Calculated properties

* TiW₄ (R3̄m): GGA-PBEsol (remark: doubtful: it includes the strain energy of another functional's geometry) ΔH_f -0.10 eV/atom